According to RPBE//rev-vdW-DF2, Mo–ligand bond scission on Mo(110) (Mo((CH3)3CN)2* → Mo((CH3)3CN)* + (CH3)3CN*) (remark: a ligand is bound by another atom than usual; the saddle is mainly another motion than the bond's breaking) has an activation barrier relative to the adsorbed reactant of 0.32 eV.
At the PBE0-D3(BJ)//ωB97X-D3(BJ) level, the reaction SnH3(NiPr2)(g) + e⁻ → SnH2(NiPr2)⁺(g) + H(g) + 2e⁻ (remark: not checked against measurements) shows a thermochemical onset at 0 K of 9.21 eV.